Calculated properties

| compound | symmetry | case | functional | remark | result | experiment |
|---|---|---|---|---|---|---|
| CuO | P42/mmc | - | rSCAN | - | density of states within about 0.2 eV of the Fermi energy 0.537 states/eV per atom; mean carrier speed at the Fermi energy 3.078 10⁵ m/s | - |
| NaFeH₃ | P6₃/mmc | 90-degree spiral spin configuration | DFT (LDA) | - | net magnetic moment μ 0.00 Bohr magnetons per atom | - |
| ReIr₈ | I4/mmm | - | TM | - | calculated VBM–CBM gap 0.00 eV | - |
| Sn2Cd2S3Se | Pmm2 | on the lattice of Pb2Cd2S3Se | hybrid DFT (HSE06) | - | absorption edge at α = 10 μm⁻¹ 2.307 eV; reflectivity at 589 nm 25.57 %; 589 nm refractive index 3.020; imaginary part of the refractive index at 589 nm 0.261; 193 nm refractive index 1.712; imaginary part of the refractive index at 193 nm 1.909 | - |
| TlPVO₄ | C2/c | - | PBE+U | - | maximum spin magnetic moment on a single atom 2.700 μB | - |
| InB₂N₃ | P6₃/m | - | r2SCAN+rVV10 | doubtful | hole conductivity effective mass (directional harmonic mean) 1.641 m_0 | - |
| TaPd₅Si | P4/mmm | - | DFT (r2SCAN) | - | volumetric mass density 11.53 g/cm3; mean nearest-neighbor separation 2.549 Å; unit-cell edge length a 3.943 Å; c-axis length 6.864 Å; ⟨dNN⟩ (Ta site, 12-fold coordination) 2.788 Å | - |
| TiCo7 | Fm-3m | -2.25% biaxial strain in the (001) plane | DFT (LDA) | - | cell volume per atom 10.2 A^3/atom | - |
| elemental tin | Pm3̄m | - | PBEsol+D3(BJ) | - | bulk modulus B 61 GPa | Sn (β, I41/amd): bulk modulus = 58.2 GPa (293 K) |
| Co₂Pt | C2/m | non-spin-polarized | DFT (r2SCAN) | - | density of states within about 0.4 eV of the Fermi energy 1.994 states/eV per atom | - |
| TiAg | Fd3̄m | - | EAM (force field) | - | E − E(R3̄m ordering) 1.818 meV per atom | - |
| Cs3BiBr6 | Fm-3m | - | MACE-MPA-0+D3(BJ) (machine-learned potential) | - | cell volume per atom 47.2 A^3/atom | - |
| V₂GaC MAX phase | - | +2% equibiaxial strain in (0001) | TASK | - | density of states within about 0.2 eV of the Fermi energy 0.560 states/eV per atom | - |
| K₂PdF₃Br | Amm2 | - | DFT (r2SCAN) | - | calculated Eg (direct) 1.269 eV | - |
| KRbCd₂Ir₂Cl₁₂ | C2 | under uniaxial strain of +2% in the [100] direction, other dimensions fixed | hybrid DFT (HSE06) | - | calculated Eg (direct) 3.825 eV | - |
| Y4Al5Zn | Amm2 | - | OFR2 | - | density of states within about 0.2 eV of the Fermi energy 0.772 states/eV per atom | - |
| niobium gallium carbide MAX phase | - | under uniaxial strain of +2.4% in the [112̄0] direction, other dimensions fixed | rev-vdW-DF2 | - | density of states within about 0.2 eV of the Fermi energy 0.456 states/eV per atom | - |
| Sc₇P₃ | P6₃mc | - | hybrid DFT (HSE06) | - | calculated VBM–CBM gap 0.00 eV | - |
| Ti3Fe4Ga | P4/mmm | +4.5% biaxial strain in the (001) plane | TM | - | density of states within about 0.2 eV of the Fermi energy 0.669 states/eV per atom; elastic strain energy 60.04 meV per atom; average in-plane normal stress (+ tensile, − compressive) 16.64 GPa | - |
| BaCu₂InSe₃S | Cm | - | PET-MAD-S 1.6 (machine-learned potential) | - | cell volume per atom 24.7 A^3/atom | - |
| C₁₄H₁₂N₂S₄ | P1̄ | - | HSE06+D3(BJ) | - | calculated VBM–CBM gap 1.60 eV | - |
| VWS₃Se | P3m1 | 2 GPa | HISS | - | net magnetic moment μ 0.17 Bohr magnetons per atom | - |
| MgPd₅Al₂ | I4/mmm | - | EAM (force field) | doubtful: it relaxed to a cell whose proportions differ from the given one's by over 8% | cell volume per atom 15.7 A^3/atom | - |
| MnZn₃Te₂Se₂ | Cmm2 | - | DFT (LDA) | not the ground state; doubtful: it includes the strain energy of another functional's geometry | E_f -0.38 eV per atom | - |